crystal  space group  system  theory  minimum H-Mo distance [Å]
Mo  Im-3m  Mn-H pair (Mn on Mo's site and interstitial H), 108-site supercell, 3.62 Å apart, sharing 1 host neighbour, H beside 4 Mo  r2SCAN  1.83